Calculated properties

* Mo(110) with one threefold-site O atom per two top-layer Mo atoms (2×1 periodicity), surface Mo atom (bonded to 2 O and 10 Mo, and to O of the adsorbate; 1.1 Å below the adsorbate-free surface's top heavy atom) beside intact adsorbed OH, surface coverage 0.89 nm⁻²: r2SCAN on r2SCAN+rVV10 geometries ground-state Bader charge of Mo 0.80 e, atoms-in-molecules (AIM) charge on Mo with the core vacancy present and its charge counted 0.34 e